crystal; space group; method; cell volume per atom [Å3/atom]
In2AlN3; Cmc21; SevenNet-l3i5 (machine-learned potential); 14.0